hybrid DFT (HSE06) gives La on Hf's site next to Y on Hf's site in HfO2 in Pca21 (charge -1, spin 1/2, about C1 symmetry, nucleus: O with 1 O at 2.12 Å, 3 Hf at 2.18 to 2.23 Å and 1 Y at 2.40 Å, 2.12 Å from the atom with the most spin) (remark: this charge is never the stable one; the electron may be partly the host's own) a net p spin on the atom (in its PAW sphere) of 0.308 electrons.
hybrid DFT (HSE06) gives C-site O paired with C-site S in 4H-SiC (4H polytype, charge +1, spin 1/2, on the hexagonal site of C and the hexagonal site of C, about C1 symmetry, nucleus: Si with 1 O at 1.77 Å and 3 C at 1.84 to 1.88 Å, 3.22 Å from the atom with the most spin) (remark: probably depends on the cell's size; sensitive to the k-mesh; rough, as it's sensitive to the k-mesh; the isotropic part lacks core polarization) a principal ²⁹Si hyperfine value (smallest in size) of -52.7 MHz, a principal ²⁹Si hyperfine value (middle in size) of -53.0 MHz and a principal ²⁹Si hyperfine value (largest in size) of -56.8 MHz.
DFT (r2SCAN) predicts that interstitial Be in wurtzite GaN in P63mc (charge +2, C3v symmetry, local vibrational mode: the 2nd highest of 3, in a phonon gap) has a share of the mode's kinetic energy (on a Ga 2.27 Å from the defect's Be) of 0.03 and an angle of the motion from the c axis (for the defect's Be) of 1 degrees.
r²SCAN+rVV10 gives a free-standing (100) film of 6 cation layers cut from polar orthorhombic (Pca21) ZrO2 (polar axis c, 1×2 cell, bare, doped with 1 Al for Zr and 1 F for O per 51 Å² cell, dopants in the second cation layer) (remark: not checked against measurements; the k-mesh can miss a band edge) an ionisation energy (face near the dopants) of 7.92 eV, an ionisation energy (far face) of 7.58 eV, an electron affinity (face near the dopants) of 3.91 eV, an electron affinity (far face) of 3.57 eV and a theoretical band gap (counting any surface states) of 4.0 eV.
optB88-vdW//rev-vdW-DF2 gives the reaction Ir(CH2CHCHCH2)(Cp)* → Ir(CH2CHCCH2)(Cp)* + H* on Ir(111) precovered with 5.6 NH per nm² (1.61 nm² cell) (remark: the same calculation in rev-vdW-DF2 missed its lab check on clean surfaces' barriers; the layer has a lower arrangement that the search missed; counts from the reactant's rearranged layer; the top may be too high, as its layer is in a higher form than the reactant's; the search may have missed a lower arrangement of the layer; any barrier to entering the layer is left out) an energy of the transition state relative to the gas-phase reactant of 0.17 eV.
harmonic transition-state theory on r²SCAN+rVV10//rev-vdW-DF2 gives the dissociation of adsorbed HCOOH into adsorbed COOH and H on O-precovered Mo(110) (6.2 O atoms per nm²) (1.12 nm² cell) (remark: the same calculation in rev-vdW-DF2 missed its lab check on clean surfaces' barriers; the barrier may be too high, as the path starts above the reactants' lowest state; the layer rearranges into a higher form than its reference, and a lower one may exist) a log10 of the forward rate constant in s⁻¹ (200 °C) of 9.4, a log10 of the forward rate constant in s⁻¹ (300 °C) of 10.1 and a log10 of the forward rate constant in s⁻¹ (400 °C) of 10.6.
r²SCAN on r²SCAN+rVV10 geometries predicts that the adsorbed product of the step OH* + MeSO3H → O3SMe* + H2O on hydroxylated rutile SnO2(110), with 4.7 terminal OH and 4.7 bridging OH per nm² (coverage 0.78 per nm²) (remark: the product may have lower forms) has a shift of the vacuum level by the adsorbate (relative to the adsorbate-free surface) of 0.02 eV.
r²SCAN+rVV10 gives the band of the N-C stretch of CH2 bonded to C and N (mixed with the N-C stretch of CH3 bonded to N; 2 modes per cell) at the reacting site after the step N-H* + Hf(NEtMe)4 → N-Hf(NEtMe)3* + HNEtMe on α-cristobalite SiO2(101) surface with 4.9 NH2/nm² (1.6 nm² cell) (remark: one of several forms of this termination; the product may have lower forms) a mean length of the stretching bonds of 1.453 Å, a Cartesian force constant between the bond's two atoms (along the bond) of 18.6 eV/Å² and a share of the named motion in the band of 42 %.
r²SCAN+rVV10 gives a surface Al atom (bonded to 3 O, and to N of the adsorbate; 0.4 Å above the adsorbate-free surface's top heavy atom) beside intact adsorbed SiH2(NMe2)2 on bare α-Al2O3(0001) (coverage 0.73 per nm²) (remark: partly dissociated, with a bond stretched by over 18%; a bond of the surface opens) a shortest bond length Al-O of 1.70 Å, a longest bond length Al-O of 1.85 Å and a bond length Al-N (to the adsorbate) of 1.87 Å.
rev-vdW-DF2 gives the band of the Si-N stretch of NH2 bonded to Si (2 modes per cell) at the reacting site before the step N-H* + SiMe2(NMe2)2 → N-SiMe(NMe2)2* + CH4 on β-Si3N4(0001) functionalized with NH2 at 6.0/nm² and NH at 6.0/nm² (1.5 nm² cell) a mean length of the stretching bonds of 1.741 Å.
rev-vdW-DF2 predicts that Al(N(CH3)2)3 adsorbed on Al-terminated RuAl(100) precovered with 1.9 acac per nm² (1.61 nm² cell, acac: acetylacetonate) (remark: this method missed its lab check on clean surfaces) has an adsorption energy (negative if bound) of -2.95 eV and a change in adsorption energy from the clean surface (positive if weaker) of 0.01 eV.
DFT (r2SCAN) predicts that a Ga atom (bonded to 4 O; 3.59 Å from the defect) at interstitial H (charge -1; as H on metal; nearest metals Zn at 1.7 Å, Ga at 1.7 Å, Zn at 2.5 Å, Ga at 2.9 Å and Ga at 3.1 Å) in amorphous Ga-Zn oxide (Ga:Zn = 5:1) (remark: not checked against measurements; a learned potential made the glass; usually not the lowest form at this charge; without the cell's charged background, about 0.2 eV higher per unit of positive charge; with the core hole its sign may differ) has an initial-state Ga 1s binding-energy shift (relative to its element's mean in the defect-free film) of 0.17 eV and an initial-state Ga 1s binding-energy shift (relative to the same atom without the defect) of -0.06 eV.
PBEsol ΔSCF on HSE06 geometries gives a Hf atom (bonded to 6 O at 2.02 to 2.22 Å and 1 H at 2.20 Å; bonded to the added H; 3.4 Å into the amorphous Hf0.5Zr0.5O2 from the interface) at interstitial H (charge -2; spin moment 1 μB; 4.5 Å into the amorphous Hf0.5Zr0.5O2 from the interface) in a stack of a-Hf0.5Zr0.5O2/a-SiO2 stack (remark: atoms' shifts narrowly missed their lab check; one small model of the interface; the mean of any spin-split line; includes a wider rearrangement of the stack; includes a move of the unpaired electrons, which photoemission may not show; the frozen core made Hf's shifts 21% too large in test molecules) a core-level Hf 4f binding-energy shift (relative to the same atom without the defect) of -0.79 eV.
transition-state theory on RPBE with PBEsol's prefactor gives a single adatom of Ti at a step of type A (square microfacet) on Pt(111) (remark: the same calculation in r2SCAN+rVV10 missed its lab check on barriers) a rate per path of descending the step by a hop (25 °C) of 0.11 s⁻¹, a rate per path of descending the step by a hop (100 °C) of 57 s⁻¹, a rate per path of descending the step by a hop (250 °C) of 70000 s⁻¹ and a rate per path of descending the step by a hop (400 °C) of 3.6e+06 s⁻¹.
DFT (r2SCAN) gives Zr at the (10-13)[1-210] symmetric tilt grain boundary of hcp Ru (one solute atom per 0.67 nm²) (remark: not checked against measurements; the host has moments that may be an artifact) a free-surface segregation energy from a substitutional site in bulk Ru (negative if bound) (solute at its most stable site on either fracture surface) of -1.64 eV.
HISS predicts that Si-site Al in zircon-type ZrSiO4 (net spin 2 μB at charge +1 and 1 μB at charge 0) (remark: the same atoms are lower as another defect; from an extrapolated curve; such values missed their lab check) has a relaxation energy (charge +1, from the geometry of charge 0) of 1.38 eV and a Huang Rhys factor (charge +1, from the geometry of charge 0) of 33.
DFT (r2SCAN) gives an O atom (bonded to 2 In and 1 Zn; 2.64 Å from the defect) at interstitial H (charge -1; as a hydroxyl; nearest metals Ga at 2.3 Å, Zn at 2.6 Å, Ga at 2.6 Å, In at 2.8 Å and In at 2.8 Å) in amorphous phase of In-Ga-Zn-O with 2:1:3 cation stoichiometry (remark: not checked against measurements; a learned potential made the glass; metals trap two of the electrons, and in HSE06 such forms are almost never as stable as charge +1; includes a lasting rearrangement of the glass; without the cell's charged background, about 0.2 eV higher per unit of positive charge; with the core hole its sign may differ) an initial-state O 1s binding-energy shift (relative to its element's mean in the defect-free film) of -0.38 eV and an initial-state O 1s binding-energy shift (relative to the same atom without the defect) of 0.00 eV.
DFT-PBEsol gives a triangular Ti_15 island on the (0001) face of hexagonal Ti in P63/mmc, No. 194 (unreconstructed, one layer high on the crystal's own sites, 6×6 cell, bounded by A steps (square microfacets)) a lowering of its energy by relaxation of 2.10 eV, a mean bond length within the island of 2.839 Å and a mean height above the clean terrace of 2.24 Å.
DD-PBE0 predicts that H_i defect in amorphous In-Sn-Zn oxide, cation ratio In:Sn:Zn = 1:1:1 (150-atom sample no. 2) (remark: a learned potential made the glass; the activation energy is too high, to judge by measurements on In-Ga-Zn oxides) has a long-range migration barrier from the deepest site (charge +1) of 1.53 eV.
ωB97X-D3(BJ) predicts that the transition state of the gas-phase protolysis Pt(CH3)3Cp + HBr → Pt(CH3)2CpBr + CH4 (singlet path, step 2 of 2) has a magnitude of the imaginary frequency of 48 cm-1, a Pt-H distance (additional bond between the two reactants) of 1.92 Å, a Pt-H Mayer bond order (additional bond between the two reactants) of 0.19 and a total Hirshfeld charge on the first reactant's atoms of 0.62 e.
hybrid DFT (HSE06) gives a substitutional Au dopant paired with a substitutional Bi dopant in c-Si (in its lowest form at each charge) (remark: the spin is unsure) a lowest principal value of the elastic dipole (positive if it expands the crystal) (charge +1, Fermi level at the valence band top) of 4.1 eV, a middle principal value of the elastic dipole (positive if it expands the crystal) (charge +1, Fermi level at the valence band top) of 12.2 eV and a highest principal value of the elastic dipole (positive if it expands the crystal) (charge +1, Fermi level at the valence band top) of 17.9 eV.
ωB97M-V without VV10//ωB97X-D3(BJ) predicts that gaseous TiCl3(hmds) (name: (bis(trimethylsilyl)amido)trichlorotitanium) (remark: not checked against measurements) has a mean static electronic polarizability of 30.5 Å³.
a mean-field microkinetic model on rev-vdW-DF2 (worse than guessing on published processes) gives thermal ALD of Rh on Rh(111) from Rh(Me-amd)(CO)2, then chd (doses: 10 Pa for 2 s then 100 Pa for 10 s, with 5 s purges, Me-amd: N,N'-dimethylacetamidinate, chd: 1,3-cyclohexadiene) (remark: this model missed its lab check; the model has no sink for the precursor's carbon, so any that stays limits growth; no growth of Rh, with solid C favoured; that may be false, as this functional puts deposition too far uphill) a net Rh growth per cycle (200 °C) of 0.0053 atoms/nm².
r²SCAN on r²SCAN+rVV10 geometries predicts that a Cl atom (bonded to 2 La of the surface; accepting 2 H bonds from O) of reacted HCl (split into Cl (on La) and H (on O)) on hydroxylated hexagonal La2O3(0001), with 10.0 OH per nm² (coverage 0.83 per nm²) (remark: one of several forms of this termination; the surface is metastable, as it has a lower form; other products may be lower; a little less sure, as it converged slowly) has a Bader charge of Cl (with the core hole, counting its charge) of 0.00 e and an adsorbate's gain of Bader electrons with the core hole (which overstates the charge transfer) of 0.19.
r²SCAN on r²SCAN+rVV10 geometries gives the reaction C=C + HBr → C(Br)-CH of one molecule with one C=C bond in a-C:H network whose H atomic fraction is 36% (represented by C96H54) (mean over 3 typical bonds) (remark: the same calculation in r2SCAN+rVV10 missed its lab check on reaction energies; the glass is a bond-switching model; many such bonds gave no path) a reaction energy (from the free gas and the empty glass, negative if favourable) of 1.61 eV.
DFT (r2SCAN) gives substitutional Mn on the In site at the P-core undissociated 60° dislocation in cubic indium phosphide InP in F-43m, No. 216 (Burgers vector 1/2⟨110⟩, line along ⟨110⟩, glide plane (111), core structure: glide set, with a 5/7 ring and a single period, one defect per 16.7 Å of line) (remark: this method missed its lab check in Si; the core shifts or is rebuilt, so it depends on the defects' spacing) a binding energy to the dislocation (positive if they attract, charge 0) of 0.91 eV.
r²SCAN+rVV10 gives a slab of Pca2_1 Hf0.5Zr0.5O2(001) in contact on both sides with the Si face of short-circuited CoSi2(001) electrodes (8 cation planes thick, ordered alloy, fluorite-type CoSi2 strained to fit the film, abrupt single-domain model, polarization counted from cubic fluorite, with 1/2 O removed for each outermost cation at its top interface, polarized away from the top interface, at the interface that the polarization points away from) (remark: not checked against measurements; the electrode is strained by up to 5.1%) a distance from the film's outermost cations to the electrode's first plane of 2.56 Å, a buckling of the electrode's first plane of 0.27 Å, a Bader charge of the nearer half of the electrode of -0.48 e/nm², a mean Bader charge of the film's outermost O of -1.51 e and a greatest height of the film's O beyond its outermost cations of 1.05 Å.
r²SCAN on HSE06 geometries gives Se on O's site in monoclinic ZrO2 in P21/c (charge +3, spin 1/2, on the O site with 3 Zr at a mean 2.09 Å, about C1 symmetry, nucleus: O with 4 Zr at 2.12 to 2.31 Å, 2.94 Å from the atom with the most spin) (remark: this charge is never the stable one; in a test radical the isotropic part was over 25% off the all-electron value) an isotropic ¹⁷O hyperfine coupling a of -7.84 MHz and an axial ¹⁷O hyperfine coupling b (A∥ = a + 2b) of -4.17 MHz.
ωB97M-V//r²SCAN+rVV10 predicts that ClF3 on Ge(100)-(2×1) where every dimer carries one OH on one atom and one H on the other, the OH always on the same side of the row (coverage 0.78 per nm², intact) (remark: not checked against measurements; at best metastable, as a reacted form is lower in r2SCAN+rVV10) has an adsorption energy (negative if bound) of -0.55 eV.
HSE06-D3(BJ)//r²SCAN+rVV10 gives the ligand transfer F* + Al(CH3)3 → CH3* + AlF(CH3)2, which hands CH3 to a top La atom (originally bonded to 9 F; already with 2 CH3 in place of as many F) on LaF3 (0001) (1.33 nm² cell) (remark: not checked against measurements) an adsorption energy before reaction (negative if bound) of -1.64 eV and a reaction energy (from the separated reactants to the adsorbed products, before desorption) of -0.38 eV.
DFT (r2SCAN) predicts that P-site N paired with P-site O in zinc blende GaP (charge +1, Cs symmetry, local vibrational mode: the 4th highest of 6, shared by the defect's N and O) (remark: may lie within the host's longitudinal optical band) has a share of the mode's kinetic energy (on the defect's O) of 0.65, a share of the mode's kinetic energy (on the defect's N) of 0.20 and an angle of the motion from a ⟨111⟩ direction (for the defect's O) of 22 degrees.
DFT (r2SCAN) predicts that cubic Ni-Al compound NiAl in Pm-3m, No. 221 (in tension along [221], other stresses relaxed) has a distance between the Ni-Al neighbours that the load stretches most (at 0% tensile strain) of 2.477 Å, a distance between the Ni-Al neighbours that the load stretches most (at 1% tensile strain) of 2.497 Å, a distance between the Ni-Al neighbours that the load stretches most (at 2.5% tensile strain) of 2.527 Å, a distance between the Ni-Al neighbours that the load stretches most (at 5% tensile strain) of 2.579 Å and a distance between the Ni-Al neighbours that the load stretches most (at 7.5% tensile strain) of 2.633 Å.